Calculated properties

- WTa₂VC₃ in R3m: GGA-PBEsol (remark: without LO-TO splitting) highest Γ-point phonon frequency 716 cm^-1
- IrWO₄ in I4₁md: HSE highest spin moment of any atom 0.571 μ_B
- ordered Ga₀.₅Al₀.₅As in P2₁/m: r²SCAN volume 23 A^3/atom
- Sc₃Pd₂Ag in P4/mmm: HSE (remark: without LO-TO splitting) highest Γ-point phonon frequency 263 cm^-1